DFT results

Crystal & Space group & Functional & Remark & Result \\
\hline
Zr2RuZn & P4/mmm & r²SCAN & - & shortest Zr–Ru distance 2.83 Å; shortest Zr–Zn distance 2.88 Å \\
UZrN$_{2}$ & #166 & r²SCAN & - & unsigned on-site spin magnetic moment (U, w/ SOC) 1.51 μB; total m$_{s}$ (with SOC) 1.98 μB per formula unit \\
LaCoN & #131 & r²SCAN & metallic, and in good metals electrons carry most of the heat & B/G ratio 2.33; speed of sound (longitudinal) 5.39 km/s; shear-wave speed c$_{s}$ 2.82 km/s; average acoustic velocity 3.15 km/s; Θ$_{D}$ 367 K; minimum lattice thermal conductivity 0.94 W/(m·K) \\
Li$_{4}$PdCrO$_{6}$ & #5 & r²SCAN & - & μ_0M_s 0.22 T \\
La$_{2}$AlSi & #11 & r²SCAN & - & magnetization M 0.00 μB per atom \\
Cs$_{6}$PbF$_{8}$ & #148 & r²SCAN & - & electron effective mass m$_{n}$* (density of states) 1.9 mₑ; effective density of states at the conduction band edge at 300 K 6.7e+19 per cm³; E$_{CB2}$ − E$_{CB1}$ 0.24 eV; hole effective mass 36 mₑ; hole DOS mass m$_{dh}$ 23 mₑ; hole effective density of states (Nv) at 300 K 2.8e+21 per cm³ \\
Cd$_{2}$URuO$_{8}$ & #65 & r²SCAN & - & shortest Ru–O distance 1.77 Å; shortest U–O distance 1.96 Å; shortest Cd–O distance 2.23 Å \\
ZrTi4Mn5 & P4/mmm & r²SCAN & - & average imaginary part of the interband relative permittivity (800–2500 nm) 40 \\
1:2 ordered perovskite barium cobalt niobate & - & r2SCAN+U & - & pressure coefficient of the band gap dE_g/dP -32.9 meV/GPa; calculated band-gap deformation potential dE_g/d ln V 4.84 eV; calculated direct band gap deformation potential ∂E$_{g}$,dir/∂ln V 4.42 eV; d ln M/d ln V -0.04; bulk modulus B 147 GPa \\
SrGaH$_{5}$ & #62 & r²SCAN & - & per-atom electron population of the occupied Ga(4s) states 0.9; centre of gravity of the occupied Ga 4s states with respect to the top of the valence band -6.85 eV; per-atom electron population of the occupied Ga(4p) states 2.1; centre of gravity of the occupied Ga 4p states with respect to the top of the valence band -2.41 eV; per-atom electron population of the occupied H(1s) states 1.3; centre of gravity of the occupied H 1s states with respect to the top of the valence band -2.28 eV \\
W$_{4}$Cr$_{5}$ & #139 & r²SCAN & - & orbital-resolved DOS at E$_{F}$ for W 5d (eV⁻¹ per W atom) 0.25; orbital-resolved DOS at E$_{F}$ for Cr 3d (eV⁻¹ per Cr atom) 0.19 \\
KGeAs & P63mc & r2SCAN+rVV10 & - & shortest Ge–As distance 2.54 Å; shortest K–As distance 3.29 Å \\